Simulation summary

Calculations on ordered BePbS$_{0.5}$Se$_{1.5}$ (P3m1) with hybrid DFT (HSE06) yield a formation energy of -0.56 eV per atom. Calculations on Al1 La1 O6 P2 (R$\bar{3}$m) (under an applied pressure of 15 GPa) with hybrid DFT (HSE06) yield a lattice constant a of 4.947 Å, a lattice constant c of 14.85 Å, a density of 5.127 g/cm³, a mean distance to the nearest neighbour of 1.718 Å, a shortest distance from Al to its first shell of neighbours of 1.862 Å and a longest distance from Al to its first shell of neighbours of 1.862 Å. Calculations on Al1 Mg2 Na1 Te4 (I$\bar{4}$2m) with MACE-MPA-0 (machine-learned potential) yield a shear modulus (Hill average) of 9.73 GPa, a Young's modulus (Hill average) of 26.11 GPa, an elastic constant C11 of 46.87 GPa, an elastic constant C12 of 22.48 GPa, an elastic constant C13 of 23.65 GPa and an elastic constant C33 of 26.99 GPa. Calculations on Pt1 Se2 Te2 V1 (P$\bar{3}$m1) with rVV10 yield a lowest optical phonon at the zone centre (negative if imaginary) of 29.31 cm⁻¹.